DFT results

[r2SCAN+D3(BJ)] hydrogen (space group Pa3̄), under 4 GPa: lowest optical phonon at the zone centre (negative if imaginary) = 156.6 cm⁻¹
[MACE-MPA-0 (machine-learned potential)] cubic perovskite SrFeO3 (space group Pm-3m): volume = 12.1 Å³ per atom
[r2SCAN] Ta2NbV3 (space group R-3m): density of states within about 0.4 eV of the Fermi level = 1.073 states/eV per atom, highest zone-centre vibration of the computed cell = 373.8 cm⁻¹, energy of mixing from TaV2 and TaNb2 in the Fd-3m structure = 15.45 meV/atom
[PBEsol] CdMg₃ZnS₂Te₃ (space group Cm), (001) plane strained biaxially by -1.6% (remark: doubtful): mean electronic relative permittivity = 6.230, long-wavelength refractive index (mean over directions) = 2.496
[r2SCAN] Li-Zr-Pt-In compound LiZrPtIn (space group F4̄3m): volume = 17.2 Å³ per atom
[r2SCAN] Mg3Zn2Se5 (space group R-3m): volume = 19.8 Å³ per atom
[Vashishta (force field)] WZ indium phosphide, uniaxial [11̄00] strain of +0.75%: energy relative to the unstrained cell = 0.367 meV/atom, uniaxial stress, positive in tension = 0.609 GPa
[r2SCAN] BaZnPt2O6 (space group Amm2): computed smallest direct gap = 1.338 eV